Simulation summary

When CdIn2GeAs4 (I-42m, No. 121) is calculated with r²SCAN+rVV10, the rms displacement of As along c at 298 K is 0.104 angstrom and the square root of the mean-square displacement (MSD) of As along an axis normal to c at 298 K is 0.100 angstrom. When BiGa2AlSe6 (C2/c, No. 15) is calculated with r²SCAN+rVV10, the root-mean-square displacement of aluminum atoms along a at 298 K is 0.154 angstrom, the square root of the b-axis mean-square displacement of Al at 298 K is 0.125 angstrom, the rms displacement of Al along c at 298 K is 0.124 angstrom, the root-mean-square displacement of selenium atoms along a at 298 K is 0.157 angstrom, the square root of the b-axis mean-square displacement of Se at 298 K is 0.142 angstrom and the rms displacement of Se along c at 298 K is 0.151 angstrom. When Ca2MgAsP (Cmc21) is calculated with r²SCAN, the root-mean-square displacement of calcium atoms along a at 298 K is 0.097 angstrom, the square root of the b-axis mean-square displacement of Ca at 298 K is 0.107 angstrom, the rms displacement of Ca along c at 298 K is 0.106 angstrom, the root-mean-square displacement of magnesium atoms along a at 298 K is 0.088 angstrom, the square root of the b-axis mean-square displacement of Mg at 298 K is 0.096 angstrom and the rms displacement of Mg along c at 298 K is 0.104 angstrom. When Ga(IO3)3 (P63) is calculated with r²SCAN, the rms displacement of Ga along c at 298 K is 0.097 angstrom, the square root of the mean-square displacement (MSD) of Ga along an axis normal to c at 298 K is 0.085 angstrom, the rms displacement of I along c at 298 K is 0.097 angstrom, the square root of the mean-square displacement (MSD) of I along an axis normal to c at 298 K is 0.092 angstrom, the rms displacement of O along c at 298 K is 0.125 angstrom and the square root of the mean-square displacement (MSD) of O along an axis normal to c at 298 K is 0.113 angstrom. When ZnPtSbO6 (P-31c, No. 163) is calculated with r²SCAN, the rms displacement of Zn along c at 298 K is 0.094 angstrom, the square root of the mean-square displacement (MSD) of Zn along an axis normal to c at 298 K is 0.085 angstrom, the rms displacement of Pt along c at 298 K is 0.062 angstrom, the square root of the mean-square displacement (MSD) of Pt along an axis normal to c at 298 K is 0.054 angstrom, the rms displacement of Sb along c at 298 K is 0.070 angstrom and the square root of the mean-square displacement (MSD) of Sb along an axis normal to c at 298 K is 0.061 angstrom. We ran r²SCAN+rVV10 on BaCaZnBi2 (Cmc21, No. 36) and found that its root-mean-square displacement of barium atoms along a at 298 K is 0.112 angstrom, its square root of the b-axis mean-square displacement of Ba at 298 K is 0.109 angstrom, its rms displacement of Ba along c at 298 K is 0.146 angstrom, its root-mean-square displacement of calcium atoms along a at 298 K is 0.109 angstrom, its square root of the b-axis mean-square displacement of Ca at 298 K is 0.126 angstrom and its rms displacement of Ca along c at 298 K is 0.105 angstrom. We ran r²SCAN on RhAsP (P21/c, No. 14) and found that its root-mean-square displacement of rhodium atoms along a at 298 K is 0.053 angstrom, its square root of the b-axis mean-square displacement of Rh at 298 K is 0.051 angstrom, its rms displacement of Rh along c at 298 K is 0.052 angstrom, its root-mean-square displacement of arsenic atoms along a at 298 K is 0.060 angstrom, its square root of the b-axis mean-square displacement of As at 298 K is 0.058 angstrom and its rms displacement of As along c at 298 K is 0.061 angstrom. We ran r²SCAN on Ba2Sr2Y2Cu6O13 (Fmm2, No. 42) and found that its root-mean-square displacement of barium atoms along a at 298 K is 0.083 angstrom, its square root of the b-axis mean-square displacement of Ba at 298 K is 0.084 angstrom, its rms displacement of Ba along c at 298 K is 0.089 angstrom, its root-mean-square displacement of strontium atoms along a at 298 K is 0.098 angstrom, its square root of the b-axis mean-square displacement of Sr at 298 K is 0.106 angstrom and its rms displacement of Sr along c at 298 K is 0.087 angstrom. When melilite-type Ba2ZnGe2O7 is calculated with r²SCAN, the rms displacement of Ba along c at 298 K is 0.091 angstrom, the square root of the mean-square displacement (MSD) of Ba along an axis normal to c at 298 K is 0.094 angstrom, the rms displacement of Zn along c at 298 K is 0.098 angstrom, the square root of the mean-square displacement (MSD) of Zn along an axis normal to c at 298 K is 0.081 angstrom, the rms displacement of Ge along c at 298 K is 0.074 angstrom and the square root of the mean-square displacement (MSD) of Ge along an axis normal to c at 298 K is 0.078 angstrom. We ran r²SCAN on CuAu-I-type MnPd and found that its rms displacement of Mn along c at 298 K is 0.073 angstrom, its square root of the mean-square displacement (MSD) of Mn along an axis normal to c at 298 K is 0.076 angstrom, its rms displacement of Pd along c at 298 K is 0.075 angstrom and its square root of the mean-square displacement (MSD) of Pd along an axis normal to c at 298 K is 0.069 angstrom. We ran r²SCAN on ErO(OH) (P21/m, No. 11) and found that its root-mean-square displacement of hydrogen atoms along a at 298 K is 0.105 angstrom, its square root of the b-axis mean-square displacement of H at 298 K is 0.303 angstrom and its rms displacement of H along c at 298 K is 0.208 angstrom. When Mg2B25 (P-4n2, No. 118) is calculated with r²SCAN, the rms displacement of Mg along c at 298 K is 0.090 angstrom, the square root of the mean-square displacement (MSD) of Mg along an axis normal to c at 298 K is 0.081 angstrom, the rms displacement of B along c at 298 K is 0.059 angstrom and the square root of the mean-square displacement (MSD) of B along an axis normal to c at 298 K is 0.057 angstrom. When CuMnHfS4 (Imma, No. 74) is calculated with r²SCAN, the root-mean-square displacement of copper atoms along a at 298 K is 0.108 angstrom, the square root of the b-axis mean-square displacement of Cu at 298 K is 0.106 angstrom, the rms displacement of Cu along c at 298 K is 0.106 angstrom, the root-mean-square displacement of manganese atoms along a at 298 K is 0.086 angstrom, the square root of the b-axis mean-square displacement of Mn at 298 K is 0.088 angstrom and the rms displacement of Mn along c at 298 K is 0.111 angstrom. When Li2ZnCl4 (Pnma, No. 62) is calculated with r²SCAN, the root-mean-square displacement of lithium atoms along a at 298 K is 0.192 angstrom, the square root of the b-axis mean-square displacement of Li at 298 K is 0.194 angstrom, the rms displacement of Li along c at 298 K is 0.182 angstrom, the root-mean-square displacement of zinc atoms along a at 298 K is 0.146 angstrom, the square root of the b-axis mean-square displacement of Zn at 298 K is 0.146 angstrom and the rms displacement of Zn along c at 298 K is 0.114 angstrom. When Al(TeO3)F (P21/c, No. 14) is calculated with r²SCAN, the root-mean-square displacement of oxygen atoms along a at 298 K is 0.089 angstrom, the square root of the b-axis mean-square displacement of O at 298 K is 0.087 angstrom, the rms displacement of O along c at 298 K is 0.080 angstrom, the root-mean-square displacement of fluorine atoms along a at 298 K is 0.082 angstrom, the square root of the b-axis mean-square displacement of F at 298 K is 0.079 angstrom and the rms displacement of F along c at 298 K is 0.086 angstrom. When Mg7Si8O22(O2) (C2/m) is calculated with r²SCAN, the root-mean-square displacement of oxygen atoms along a at 298 K is 0.081 angstrom, the square root of the b-axis mean-square displacement of O at 298 K is 0.089 angstrom and the rms displacement of O along c at 298 K is 0.085 angstrom.